DFT results

tetragonal LaYAl₂O₆ (I4̄2m, no. 121), [001] axis strained by -4.5%, remaining dimensions unchanged by MACE-MPA-0 (machine-learned potential) → strain energy 26.82 meV atom⁻¹, tension-positive uniaxial stress -18.78 GPa
orthorhombic ordered Si₀.₁₂₅Ge₀.₈₇₅ (Pmm2, no. 25), shear strain of +2.25% between the [100] and [010] directions by Tersoff (force field) → strain energy 1.610 meV atom⁻¹, shear component of the stress tensor 1.026 GPa
ordered W₀.₅Mo₀.₅S₂, sheet, +4% in-plane biaxial strain by Stillinger-Weber (force field) → strain energy 36.47 meV atom⁻¹, avg. in-plane σ_2D (tension > 0) 4.697 N/m
byströmite (magnesium antimonate), (001) plane strained biaxially by +3%, remaining dimensions unchanged by DFT-PBE → strain energy 19.95 meV atom⁻¹, average in-plane stress (tensile positive) 8.794 GPa